Computed values

| Crystal | Space group | Case | Functional | Remark | Result |
|---|---|---|---|---|---|
| cubic Ta (tantalum metal) | Im-3m, no. 229 | biaxial tension, ε_xx = ε_yy, σ_zz = 0, z ⊥ (111) | r²SCAN | past the first instability in r2SCAN | lowest phonon frequency at 8% biaxial strain (small-supercell wavevectors, translational modes excluded, negative if imaginary) -1.29 THz; lowest phonon frequency at 12% biaxial strain (small-supercell wavevectors, translational modes excluded, negative if imaginary) -2.30 THz; lowest phonon frequency at 20% biaxial strain (small-supercell wavevectors, translational modes excluded, negative if imaginary) -2.49 THz |
| cubic Ir (iridium) | Fm-3m, no. 225 | biaxial tension, ε_xx = ε_yy, σ_zz = 0, z ⊥ (111) | r²SCAN | - | lowest phonon frequency at 4% biaxial strain (small-supercell wavevectors, translational modes excluded, negative if imaginary) 2.31 THz; lowest phonon frequency at 6% biaxial strain (small-supercell wavevectors, translational modes excluded, negative if imaginary) 1.29 THz |
| cubic InP (indium(III) phosphide) | F-43m, no. 216 | biaxial tension, ε_xx = ε_yy, σ_zz = 0, z ⊥ (111) | r²SCAN | - | lowest phonon frequency at 16% biaxial strain (small-supercell wavevectors, translational modes excluded, negative if imaginary) 1.39 THz |
| tetragonal MoSi2 (molybdenum disilicide) | I4/mmm, no. 139 | C11b-type, under equal biaxial tensile strains in (110), zero stress normal to the plane | r²SCAN | - | lowest phonon frequency at 8% biaxial strain (small-supercell wavevectors, translational modes excluded, negative if imaginary) 2.02 THz |
| cubic BN (boron nitride) | F-43m, no. 216 | stretched along [110], otherwise unconstrained | r²SCAN | past the first instability in r2SCAN | lowest phonon frequency at 15% tensile strain (small-supercell wavevectors, translational modes excluded, negative if imaginary) 12.16 THz; lowest phonon frequency at 17.5% tensile strain (small-supercell wavevectors, translational modes excluded, negative if imaginary) 9.59 THz |
| trigonal SiO2 (silicon dioxide) | P3121, no. 152 | alpha-quartz lattice, isotropic in-plane tensile strain on (0001), stress-free in the perpendicular direction | r²SCAN | past the first instability in r2SCAN | lowest phonon frequency at 34% biaxial strain (small-supercell wavevectors, translational modes excluded, negative if imaginary) -1.77 THz; lowest phonon frequency at 36% biaxial strain (small-supercell wavevectors, translational modes excluded, negative if imaginary) -7.41 THz; lowest phonon frequency at 38% biaxial strain (small-supercell wavevectors, translational modes excluded, negative if imaginary) -10.15 THz |
| rhombohedral LiTaO3 (lithium tantalate) | R3c, no. 161 | LiNbO3-type crystal, [10-10] compressive loading, cell otherwise free to relax | r²SCAN | - | lowest normal-mode frequency of a small supercell at 12% compression strain (center-of-mass translations omitted, negative for an unstable mode) 2.10 THz; lowest normal-mode frequency of a small supercell at 16% compression strain (center-of-mass translations omitted, negative for an unstable mode) 1.50 THz |
| cubic RuAl (ruthenium aluminide) | Pm-3m, no. 221 | stretched along [211], otherwise unconstrained | r²SCAN | run without spin, though a magnetic state lies lower at the highest stress; past the first instability in r2SCAN | lowest phonon frequency at 15% tensile strain (small-supercell wavevectors, translational modes excluded, negative if imaginary) -1.54 THz; lowest phonon frequency at 17.5% tensile strain (small-supercell wavevectors, translational modes excluded, negative if imaginary) -2.85 THz |
| tetragonal TaAl3 (tantalum trialuminide) | I4/mmm, no. 139 | D022 structure, in tension along [110], other stresses relaxed | r²SCAN | - | lowest phonon frequency at 15% tensile strain (small-supercell wavevectors, translational modes excluded, negative if imaginary) 1.75 THz |
| CdTe | F-43m | in shear on (111) along [11-2], other stresses relaxed | r²SCAN | - | lowest phonon frequency at 45.5% shear strain (small-supercell wavevectors, translational modes excluded, negative if imaginary) 0.37 THz |
| TiN | Fm-3m | in compression along [110], other stresses relaxed | r²SCAN | past the first instability in r2SCAN | lowest normal-mode frequency of a small supercell at 20% compression strain (center-of-mass translations omitted, negative for an unstable mode) -1.50 THz; lowest normal-mode frequency of a small supercell at 22% compression strain (center-of-mass translations omitted, negative for an unstable mode) -2.56 THz |
| cubic Si (silicon) | Fd-3m, no. 227 | [100] tensile test at a constant confining pressure of 4 GPa, other stresses relaxed, stress and strain measured from the hydrostatically compressed state | r²SCAN | - | lowest phonon frequency at 22.5% tensile strain (small-supercell wavevectors, translational modes excluded, negative if imaginary) 3.39 THz |
| Al | Fm-3m | in uniaxial strain normal to (100), lateral lattice held | r²SCAN | - | lowest phonon frequency at 15% tensile strain (small-supercell wavevectors, translational modes excluded, negative if imaginary) 2.04 THz; lowest phonon frequency at 21% tensile strain (small-supercell wavevectors, translational modes excluded, negative if imaginary) -0.09 THz |
| hexagonal Ru (ruthenium metal) | P63/mmc, no. 194 | under (10-10)[-12-10] shear, all other stress components relaxed | r²SCAN | past the first instability in r2SCAN | lowest phonon frequency at 14% shear strain (small-supercell wavevectors, translational modes excluded, negative if imaginary) -2.52 THz; lowest phonon frequency at 17.5% shear strain (small-supercell wavevectors, translational modes excluded, negative if imaginary) -3.93 THz |
| Ga2O3 | C2/m | β-gallia-type structure, axes b < c < a, β = 104°, in hydrostatic tension | r²SCAN | past the first instability in r2SCAN | lowest phonon frequency on a small supercell's q-grid at mean linear strain ε = 4% (zone-centre acoustic modes omitted, negative for an unstable mode) 2.91 THz; lowest phonon frequency on a small supercell's q-grid at mean linear strain ε = 4.5% (zone-centre acoustic modes omitted, negative for an unstable mode) 2.60 THz |
| tetragonal WSi2 (tungsten disilicide) | I4/mmm, no. 139 | C11b phase, sheared on the (110) plane in the [1-11] direction with the other stresses relaxed, hydrostatic pressure fixed at 8 GPa, stress and strain measured from the hydrostatically loaded state | r²SCAN | - | lowest phonon frequency at 21% shear strain (small-supercell wavevectors, translational modes excluded, negative if imaginary) 0.98 THz |